First-principles data

GGA-PBEsol gives the AgCu$_{6}$(11-20) surface [R-3] (d$_{slab}$ = 10.2 Å) a surface energy of 1.72 J/m². vdW-DF-C09 gives the ordered Cs$_{0.2}$Rb$_{0.8}$Br(1 1 0) surface [I4/mmm] (d$_{slab}$ = 10.4 Å) (remark: doubtful: it includes the strain energy of another functional's geometry) a surface energy of 0.20 J/m². GGA-PBEsol gives Te replacing I in a sheet of Ca$_{2}$MnI$_{6}$ (1 out of 24) a net spin moment of the cell of 19 μB and a largest spin moment on one atom of 4.501 μB. LDA gives a neutral Ge-on-Si antisite (site 2 of 5) in GeSi5 [P63mc] (48-atom cell, Ge-rich) (remark: doubtful: it includes the strain energy of another functional's geometry) a defect formation energy of 0.04 eV. r²SCAN gives the NbAlC(1 1 0) surface [P4/nmm] (d$_{slab}$ = 6.6 Å) a surface energy of 1.10 J/m². GGA-PBEsol predicts that Fe$_{2}$NiPt [P4/mmm] has a lattice constant a of 2.567 Å, a lattice constant c of 3.678 Å, a density of 12.52 g/cm³, a mean distance to the nearest neighbour of 2.567 Å, a mean distance from Pt to its 12 nearest neighbours of 2.579 Å and a mean distance from Ni to its 12 nearest neighbours of 2.579 Å. HSE06 predicts that Ru replacing Fe in TaFe$_{4}$Rh [F-43m] (1 out of 16) (remark: doubtful: it includes the strain energy of another functional's geometry) has a substitution energy of -0.31 eV. HSE06 gives Sr$_{2}$OPo [P4/nmm] a calculated band gap of 2.64 eV. PET-OMAD-S (machine-learned potential) predicts that HfZr2Rh3 [Immm] has a shear modulus (Hill average) of 50.66 GPa, a Young's modulus (Hill average) of 138.2 GPa, a Poisson's ratio (Hill average) of 0.364, a longitudinal speed of sound in a polycrystal of 4.729 km/s, a transverse speed of sound in a polycrystal of 2.188 km/s and an elastic Debye temperature of 282.5 K. r²SCAN gives a neutral Ti vacancy defect (site 1 of 3) in Ti$_{5}$Ga$_{2}$C$_{3}$ [R-3m] (40 atoms/cell) a density of states within about 0.4 eV of the Fermi level of 0.357 states/eV per atom. HISS gives the (001) surface of La3Ni3Ge2 [Cmcm] (7.9 Å film) a density of states within about 0.2 eV of the Fermi level of 0.485 states/eV per atom. SevenNet-l3i5 (machine-learned potential) gives MgRuNiAl [F-43m] (remark: without LO-TO splitting) a top optical phonon of 299 cm⁻¹.